Calculated properties

Task: estimate the DFT (PBEsol) result for the (010) face of GaAlS2Se (Cm) (7.5 Å film).
Answer: electron affinity (EA) 4.04 eV